[r²SCAN] alpha-silver gallium oxide, at a temperature of 600 K: median free path (heat carriers) = 16 nm, median speed (heat carriers) = 3.6 km/s, median lifetime (heat carriers) = 4.2 ps